{"formula": "HfZrAg2Cu2Al2", "sg": "P-4m2, #115", "xc": "r²SCAN", "resistivity at 300 K [μΩ cm]": 23.1}
{"formula": "Zn3Ru", "sg": "P63/mmc, #194", "xc": "r²SCAN", "resistivity at 300 K [μΩ cm]": 24.4}
{"formula": "Ti4AgZn", "sg": "P4/mmm, #123", "xc": "r²SCAN", "resistivity at 300 K [μΩ cm]": 48.9}
{"formula": "Y3Au2CuAl3", "sg": "P-62m, #189", "xc": "GGA-PBEsol", "resistivity at 300 K [μΩ cm]": 26.6}
{"formula": "Pt3AuZn4", "sg": "P4/mmm, #123", "xc": "GGA-PBEsol", "resistivity at 300 K [μΩ cm]": 5.9}
{"formula": "MgZrSb", "sg": "P4/nmm, #129", "xc": "GGA-PBEsol", "resistivity at 300 K [μΩ cm]": 11.7}
{"formula": "VWPt2", "sg": "Cmmm", "xc": "GGA-PBEsol", "resistivity at 300 K [μΩ cm]": 18.5}
{"formula": "WCu2", "sg": "P6/mmm, #191", "xc": "GGA-PBEsol", "resistivity at 300 K [μΩ cm]": 26.0}